DFT results

Formula & Symmetry & System & Method & Remark & Result \\
\hline
Sc3Ru2Al & P4/mmm & (101) surface, 12.3 Å film & HISS & - & D(E) averaged from about 0.2 eV below to about 0.2 eV above E$_F$ 0.459 states/eV per atom \\
Sr$_2$Ca$_2$Mg & I4/mmm, no. 139 & (110) surface plane, d$_{slab}$ = 14.7 Å & r2SCAN meta-GGA & - & D(E) averaged from about 0.2 eV below to about 0.2 eV above E$_F$ 1.019 states/eV per atom \\
RhPt$_5$ & Cmmm, no. 65 & (100) surface plane, d$_{slab}$ = 3.9 Å & HSE12 & doubtful & D(E) averaged from about 0.2 eV below to about 0.2 eV above E$_F$ 0.555 states/eV per atom \\
Ta$_5$Nb$_2$ & I4/mmm, no. 139 & (001) surface plane, d$_{slab}$ = 11.5 Å & r2SCAN meta-GGA & - & D(E) averaged from about 0.2 eV below to about 0.2 eV above E$_F$ 1.043 states/eV per atom \\
Au$_2$Zn$_3$ & P-3m1, no. 164 & (10-10) surface plane, d$_{slab}$ = 11.1 Å & GGA-PBEsol & - & D(E) averaged from about 0.2 eV below to about 0.2 eV above E$_F$ 0.302 states/eV per atom \\
BaAgZn2 & R3m & (11-20) surface, 4.5 Å film & HSE06 hybrid DFT & - & D(E) averaged from about 0.2 eV below to about 0.2 eV above E$_F$ 0.736 states/eV per atom \\
Hf3RuCu2 & P4/mmm & (110) surface, 9.1 Å film & optB88-vdW & - & D(E) averaged from about 0.2 eV below to about 0.2 eV above E$_F$ 0.811 states/eV per atom \\
Pd$_8$Zn$_2$As & Immm, no. 71 & (001) surface plane, d$_{slab}$ = 19.7 Å & HSE06 hybrid DFT & - & D(E) averaged from about 0.2 eV below to about 0.2 eV above E$_F$ 0.267 states/eV per atom \\
Mn$_5$ZnGa$_4$ & P4/mmm, no. 123 & (101) surface plane, d$_{slab}$ = 7.9 Å & HSE06 hybrid DFT & - & D(E) averaged from about 0.2 eV below to about 0.2 eV above E$_F$ 0.339 states/eV per atom; spin polarisation in the vicinity of the Fermi level -10.37 %; maximum local spin moment 4.375 Bohr magnetons \\
CaPtPdIn & F-43m, no. 216 & (110) surface plane, d$_{slab}$ = 9.4 Å & rev-vdW-DF2 & - & D(E) averaged from about 0.2 eV below to about 0.2 eV above E$_F$ 0.347 states/eV per atom \\
PdNi$_2$B & Cmcm, no. 63 & - & HSE06 hybrid DFT & - & D(E) averaged from about 0.2 eV below to about 0.2 eV above E$_F$ 0.385 states/eV per atom \\
Zr$_4$NbN$_4$ & I4/m, no. 87 & (100) surface plane, d$_{slab}$ = 7.1 Å & GGA-PBEsol & - & D(E) averaged from about 0.2 eV below to about 0.2 eV above E$_F$ 0.441 states/eV per atom \\
Mg$_5$Pd$_4$In$_4$ & I4/m, no. 87 & (110) surface plane, d$_{slab}$ = 8.6 Å & HISS & doubtful & D(E) averaged from about 0.2 eV below to about 0.2 eV above E$_F$ 0.302 states/eV per atom \\
Pd$_6$Cu$_2$Ge & C2/m, no. 12 & - & optB86b-vdW & - & D(E) averaged from about 0.2 eV below to about 0.2 eV above E$_F$ 0.473 states/eV per atom \\
Ti$_4$TaAl$_5$ & P2/m, no. 10 & (110) surface plane, d$_{slab}$ = 10.3 Å & GGA-PBEsol & - & D(E) averaged from about 0.2 eV below to about 0.2 eV above E$_F$ 0.948 states/eV per atom \\
CrIr & Pmma, no. 51 & (100) surface plane, d$_{slab}$ = 8.3 Å & r2SCAN meta-GGA & - & D(E) averaged from about 0.2 eV below to about 0.2 eV above E$_F$ 0.907 states/eV per atom \\
Pt & Fm-3m, no. 225 & (311) surface plane, d$_{slab}$ = 9.5 Å & r2SCAN meta-GGA & - & D(E) averaged from about 0.2 eV below to about 0.2 eV above E$_F$ 1.679 states/eV per atom \\
Ni$_3$In$_4$ & C2/m, no. 12 & (001) surface plane, d$_{slab}$ = 14.7 Å & vdW-DF3-opt2 & - & D(E) averaged from about 0.2 eV below to about 0.2 eV above E$_F$ 0.570 states/eV per atom \\
BaPdAgZn & R3m, no. 160 & (11-20) surface plane, d$_{slab}$ = 6.7 Å & rev-vdW-DF2 & - & D(E) averaged from about 0.2 eV below to about 0.2 eV above E$_F$ 0.384 states/eV per atom \\
Ag$_3$Cu$_4$ & I4/mmm, no. 139 & (100) surface plane, d$_{slab}$ = 5.7 Å & DFT-LDA & - & D(E) averaged from about 0.2 eV below to about 0.2 eV above E$_F$ 0.299 states/eV per atom \\
Zr$_3$RhGa$_5$ & P-62m, no. 189 & - & HISS & - & D(E) averaged from about 0.2 eV below to about 0.2 eV above E$_F$ 0.271 states/eV per atom \\
Ca$_2$Cu$_2$Ga & C2/c, no. 15 & (010) surface plane, d$_{slab}$ = 11.1 Å & r2SCAN+D3(BJ) & - & D(E) averaged from about 0.2 eV below to about 0.2 eV above E$_F$ 0.585 states/eV per atom \\
WPtNi & I4mm, no. 107 & (100) surface plane, d$_{slab}$ = 4.1 Å & vdW-DF-cx & - & D(E) averaged from about 0.2 eV below to about 0.2 eV above E$_F$ 1.327 states/eV per atom \\
Ti$_3$Sn & - & film, in (110) orientation,, ≈10 Å thick, Sn → Pb substitution at the outermost Sn sites & DFT-LDA & - & D(E) averaged from about 0.2 eV below to about 0.2 eV above E$_F$ 1.413 states/eV per atom; spin polarisation in the vicinity of the Fermi level 1.92 %; maximum local spin moment 0.589 Bohr magnetons \\